{"formula": "ordered Ta0.5Nb1.5Ni", "sg": "Amm2", "xc": "HISS", "volume [Å³/atom]": 15.2}
{"formula": "CdAt2", "sg": "R-3m", "case": "at 0.5 GPa", "xc": "r²SCAN+D3(BJ)", "lowest optical phonon at the zone centre (negative if imaginary) [cm⁻¹]": 39.98}
{"formula": "Zn4RbP2As", "sg": "P4/mmm", "xc": "MACE-MPA-0+D3(BJ) (machine-learned potential)", "remark": "without LO-TO splitting", "top optical phonon [cm-1]": 300}
{"formula": "RbSrMgIn", "sg": "F-43m", "case": "on the lattice of BaSrMgIn", "xc": "r2SCAN meta-GGA", "density of states within about 0.2 eV of the Fermi level [states/eV per atom]": 0.891, "mean Fermi velocity [10⁵ m/s]": 4.295, "Drude plasma energy (mean over directions) [eV]": 3.681, "resistivity times mean free path, ρλ (mean over directions) [10⁻¹⁶ Ω m²]": 18.09}
{"formula": "W3Mo5", "sg": "Im-3m", "xc": "optB88-vdW", "density of states within about 0.2 eV of the Fermi level [states/eV per atom]": 0.570}
{"formula": "Ga2In2NAs3", "sg": "R3m", "xc": "PET-OMat-S (machine-learned potential)", "remark": "doubtful: the cell is unstable against strain in DFT", "elastic constant C11 [GPa]": 6.26, "elastic constant C12 [GPa]": 115.3, "elastic constant C13 [GPa]": 36.34, "elastic constant C33 [GPa]": 125.2, "elastic constant C44 [GPa]": 23.36}
{"formula": "SnVHfS6", "sg": "R3", "xc": "r²SCAN+D3(BJ)", "density of states within about 0.2 eV of the Fermi level [states/eV per atom]": 0.375}
{"formula": "CrMoN", "sg": "P4/nmm", "xc": "MACE-MPA-0 (machine-learned potential)", "elastic constant C44 [GPa]": 65.74, "Poisson's ratio (Hill average)": 0.351, "longitudinal speed of sound in a polycrystal [km/s]": 6.867, "transverse speed of sound in a polycrystal [km/s]": 3.292, "elastic Debye temperature [K]": 498.0}
{"formula": "ScSbSe", "sg": "P4/nmm", "case": "+3% uniaxial strain parallel to [001]", "xc": "HISS+SOC", "volume [Å³/atom]": 24.5}
{"formula": "Ga2PdIrSr", "sg": "I-4m2", "xc": "HSE06 hybrid DFT", "remark": "doubtful: it includes the strain energy of another functional's geometry", "energy of formation [eV/atom]": -0.71}
{"formula": "Al6Si5", "sg": "R-3c", "case": "-2.4% biaxial (0001) strain at constant perpendicular cell length", "xc": "r2SCAN meta-GGA", "remark": "without LO-TO splitting", "top optical phonon [cm-1]": 460}
{"formula": "EuGe2", "sg": "I4/mmm", "xc": "PET-OMat-S (machine-learned potential)", "volume [Å³/atom]": 26.6}
{"formula": "EuCuGe3", "sg": "I4mm", "xc": "HSE12s", "calculated band gap [eV]": 0.00}
{"formula": "Cs2Cd2OSe2", "sg": "C2/m", "xc": "r2SCAN meta-GGA", "mean electron mass [m_e]": 0.25}
{"formula": "zinc-blende BeSe", "sg": "F-43m", "case": "-2.4% biaxial strain in the (111) plane", "xc": "LAK", "energy relative to the unstrained cell [meV/atom]": 13.04, "mean in-plane stress, positive in tension [GPa]": -5.153}
{"formula": "Zr3PtSSe7", "sg": "P3m1", "xc": "r²SCAN+rVV10", "remark": "doubtful: it includes the strain energy of another functional's geometry", "energy of formation [eV/atom]": -1.33}